Calculated properties

rev-vdW-DF2 run on one substitutional Mg at a first-layer Si site on Si/Ti-terminated TiSi2(131) (C54 structure), a < b < c setting, Mg relaxes off-site (remark: this method missed its lab check on pure metals) finished: substitution energy E_sub (Mg on the Si site, elemental solid reference states) = 0.61 eV, E_segr from a like site at 4.6 Å depth to this site (negative if exothermic) = -0.91 eV
RPBE on rescaled rev-vdW-DF2 geometries run on Pt substituting for one Mo atom at a depth of 4.6 Å in Si-terminated hexagonal MoSi2(10-11) (remark: the same calculation in rev-vdW-DF2 missed its lab check on pure metals) finished: substitution energy E_sub (Pt on the Mo site, elemental solid reference states) = 1.21 eV
RPBE on rescaled rev-vdW-DF2 geometries run on Sb substituting for one Si atom at a depth of 0.7 Å in Si/Ti-terminated TiSi(210), axes b < c < a (remark: the same calculation in rev-vdW-DF2 missed its lab check on pure metals) finished: formation energy of substitutional Sb at the Si site relative to SbH3(g) − 3/2 H2(g) and Si(s) = -0.38 eV, E_segr from a like site at 5.0 Å depth to this site (negative if exothermic) = -1.30 eV
rev-vdW-DF2 run on Mg in place of one Ni atom 2.0 Å below the ferromagnetic Ni(111) surface (remark: this method missed its lab check on pure metals) finished: formation energy of substitutional Mg on the Ni site, referenced to solid Mg and ferromagnetic solid Ni = -0.26 eV, E_segr from a like site at 4.0 Å depth to this site (negative if exothermic) = -0.14 eV
rev-vdW-DF2 run on I in place of one Ru atom 0.3 Å below the Ru(10-11) surface, I relaxes off the site (remark: this method missed its lab check on pure metals) finished: substitution energy of I for Ru (I referenced to gas-phase HI minus ½ H2, Ru to solid Ru) = -1.36 eV, E_segr from a like site at 4.4 Å depth to this site (negative if exothermic) = -4.85 eV
BEEF-vdW on rescaled rev-vdW-DF2 geometries run on one substitutional Rh at a first-layer N site on TiN(100), Rh moves off-site on relaxation (remark: the same calculation in rev-vdW-DF2 missed its lab check on pure metals) finished: substitution energy E_sub, Rh on N site, μ_Rh = μ(bulk Rh), μ_N = μ(NH3, gas) − 3/2 μ(H2) = 1.86 eV, E_segr from a like site at 4.3 Å depth to this site (negative if exothermic) = -4.02 eV
r²SCAN+rVV10 on rescaled rev-vdW-DF2 geometries run on Ir-doped Mo(100) (one substitutional dopant, site 1.4 Å below the surface) (remark: the same calculation in rev-vdW-DF2 missed its lab check on pure metals) finished: substitution energy E_sub (Ir on the Mo site, elemental solid reference states) = 0.20 eV, E_segr from a like site at 4.6 Å depth to this site (negative if exothermic) = 0.16 eV
BEEF-vdW on rescaled rev-vdW-DF2 geometries run on Hf substituting for one Si atom at a depth of 2.6 Å in Si/Ti-terminated Ti5Si3(0001) (remark: the same calculation in rev-vdW-DF2 missed its lab check on pure metals) finished: substitution energy E_sub (Hf on the Si site, elemental solid reference states) = 3.52 eV, E_segr from a like site at 5.1 Å depth to this site (negative if exothermic) = -0.35 eV